{"formula": "In2AlSb3", "sg": "I-4m2", "case": "(100) surface, 6.8 Å film", "xc": "PBEsol+D3(BJ)", "calculated E_gap [eV]": 0.16}
{"formula": "Al3Rh", "sg": "P4/mmm", "case": "(110) surface plane, 10.1 Å film", "xc": "r2SCAN", "density of electronic states g(E) within roughly 0.2 eV on either side of the Fermi level [states/eV per atom]": 0.559}
{"formula": "magnesium tin nitride", "sg": "R3m", "case": "(11-20) surface plane, 5.1 Å film", "xc": "SevenNet-l3i5 (machine-learned potential)", "specific surface energy [J m⁻²]": 1.32}
{"formula": "ThGeO4", "sg": "I41/amd", "case": "La substituting for Th, 1 in 6", "xc": "PBE0", "calculated width of the largest electronic gap close to EF [eV]": 5.405, "calculated energy gap between occupied and unoccupied states [eV]": 0.000, "total magnetization of the cell [μ_B]": 1, "highest spin moment of any atom [μ_B]": 0.132}
{"formula": "wurtzite-derived magnesium germanium nitride", "case": "(100) surface plane, 13.7 Å film", "xc": "HSE06@PBE", "VBM depth below vacuum [eV]": 5.76}
{"formula": "gold", "lab value": "C11 = 192.44 GPa (single crystal, 296.5 K), C12 = 157 GPa (single crystal, 298 K, adiabatic)", "xc": "PW91", "density of electronic states g(E) within roughly 0.4 eV on either side of the Fermi level [states/eV per atom]": 0.305, "elastic stiffness constant C11 [GPa]": 159.2, "elastic stiffness constant C12 [GPa]": 136.9}
{"formula": "ScBiSb2Te6", "sg": "Cm", "case": "sheet, 2 layers", "xc": "LDA", "hole conductivity effective mass (directional harmonic mean) [mₑ]": 0.885}
{"formula": "Bi2Sb2SeTe5", "sg": "R3m", "xc": "PET-OMAD-S+D3(BJ) (machine-learned potential)", "modulus of rigidity (Hill average) [GPa]": 19.98, "polycrystalline Young's modulus (Hill) [GPa]": 52.30, "elastic stiffness constant C11 [GPa]": 70.58, "elastic stiffness constant C12 [GPa]": 24.42, "elastic stiffness constant C13 [GPa]": 39.34, "elastic stiffness constant C33 [GPa]": 63.50}
{"formula": "indium arsenide", "sg": "P3m1", "case": "Va(In)^{0}, 36-atom cell", "xc": "PBEsol", "remark": "doubtful", "total magnetization of the cell [μ_B]": 0.945}
{"formula": "ZnCdTi2O6", "sg": "R3", "case": "neutral Zn vacancy, 40-atom cell, from the pure elements", "xc": "PBEsol", "defect formation enthalpy ΔHf [eV]": 5.66}
{"formula": "Ge3Si", "sg": "P63mc", "case": "(10-10) surface, 7.0 Å film, hydrogen-capped", "xc": "r2SCAN+rVV10", "electron affinity χ [eV]": 3.51}
{"formula": "ordered PtGe0.5Si0.5", "sg": "Pmn21", "case": "(100) surface plane, 3.6 Å film", "xc": "WC", "remark": "doubtful", "vacuum work function [eV]": 4.77}
{"formula": "BiS3Sb", "sg": "Cm", "case": "two-dimensional crystal, 1 layer", "xc": "LDA", "hole conductivity effective mass (directional harmonic mean) [mₑ]": 1.359}
{"formula": "1T-tin diselenide", "case": "two-dimensional crystal, 4 layers", "xc": "HSE03", "VBM depth below vacuum [eV]": 6.25}
{"formula": "NbW2", "sg": "Fmmm", "case": "(010) surface plane, 4.6 Å film", "xc": "PBE", "mean NN distance [Å]": 2.637, "height difference between the highest and lowest nuclei in the film [Å]": 2.338, "smallest interatomic separation [Å]": 2.563}
{"formula": "gold(I) sulfate", "sg": "Fddd", "case": "two-dimensional crystal, 1 layer", "xc": "r2SCAN+D3(BJ)", "VBM depth below vacuum [eV]": 5.98}
{"formula": "O3-type sodium chromium disulfide", "case": "(11-20) surface plane, 7.1 Å film", "xc": "r2SCAN+rVV10", "remark": "doubtful: it includes the strain energy of another functional's geometry", "specific surface energy [J m⁻²]": 1.06}
{"formula": "ordered Sr0.5Ca0.5H2", "sg": "Pmn21", "xc": "PET-OMat-S+D3(BJ) (machine-learned potential)", "ΔHf [eV atom⁻¹]": -0.64}
{"formula": "theta-Al2O3", "sg": "C2/m", "case": "(100) surface, 5.8 Å film", "lab value": "bulk Al2O3 (θ, C2/m): band gap = 7.4 eV", "xc": "r2SCAN", "calculated E_gap [eV]": 5.17}
{"formula": "ordered TiSn0.5Si0.5O4", "sg": "I-4m2", "xc": "PBE", "crystallographic density Dx [g/cm³]": 4.614, "mean NN distance [Å]": 1.824, "unit-cell parameter a [Å]": 6.433, "c [Å]": 6.444, "avg. distance from Ti to its 4 NNs [Å]": 1.988}
{"formula": "AlNaSi", "sg": "P4/nmm", "case": "Mg(Na), 6.25% Mg", "xc": "r2SCAN+D4", "density of electronic states g(E) within roughly 0.4 eV on either side of the Fermi level [states/eV per atom]": 0.117}
{"formula": "As3Nb5P3Ta", "sg": "Cm", "xc": "PBEsol", "density of electronic states g(E) within roughly 0.4 eV on either side of the Fermi level [states/eV per atom]": 0.259}
{"formula": "Se4SnTi", "sg": "P2/m", "case": "Bi(Sn), 1 in 4", "xc": "LDA", "density of electronic states g(E) within roughly 0.4 eV on either side of the Fermi level [states/eV per atom]": 0.344}
{"formula": "CuO2Zn", "sg": "Pmma", "xc": "PBEsol", "unit-cell parameter a [Å]": 5.485, "cell length b [Å]": 5.498, "c [Å]": 3.378}